DFT results

Crystal  System  Functional  Remark  Lower estimate of log10 of the relative uptake rate, Mo(110) vs. Si₃N₄, at T = 150 °C  Lower estimate of log10 of the relative uptake rate, Mo(110) vs. Si₃N₄, at T = 250 °C  Lower estimate of log10 of the relative uptake rate, Mo(110) vs. Si₃N₄, at T = 350 °C  Upper bound for the uptake rate on Mo(110) relative to that on Si₃N₄, as log10, at 150 °C  Upper bound for the uptake rate on Mo(110) relative to that on Si₃N₄, as log10, at 250 °C  Upper bound for the uptake rate on Mo(110) relative to that on Si₃N₄, as log10, at 350 °C
bare Mo(110) versus amorphous Si3N4 with 4.3 NH2 and 4.3 NH per nm²  initial uptake of tetrakis(dimethylamido)molybdenum after the inhibitor bis(dimethylamino)dimethylsilane (100 Pa; a layer with a one-molecule gap in each cell wherever it stays), precursor at 10 Pa  transition-state theory on rev-vdW-DF2//r²SCAN+rVV10 (no better than guessing on published processes)  this method missed its lab check on sticking probabilities; first steps on ideal surfaces, not a film's selectivity; one patch of a glass that a learned potential made; the limits are for a further step that takes 1 s or no time; the reference surface relaxed to a lower form; the slab has a lower form; this approach missed its lab check on selectivity; uptake on Mo(110) is rough  5.5  1.7  -0.9  7.3  7.2  6.6